First-principles data

| crystal | case | functional | remark | core-level Ir 4f7/2 binding energy (from the Fermi level, calibrated to one measured line) [eV] | core-level Ir 4f7/2 binding-energy shift (relative to the substrate's own line) [eV] |
|---|---|---|---|---|---|
| (2×2)-O_fcc/Ir(111) at θ_O = 0.25 | surface Ir atom (bonded to 9 Ir, and to I of the adsorbate; 1.2 Å below the adsorbate-free surface's top heavy atom; one of 2 alike) beside reacted SiH2I2 (split into HISi (on Ir and O), OH (with O from the slab, with no bond to the surface) and I (on Ir)), adsorption density 0.98 nm⁻² | PBEsol ΔSCF on r2SCAN+rVV10 geometries | its lab check passed, but had no case like this; other products may be lower | 60.34 | -0.47 |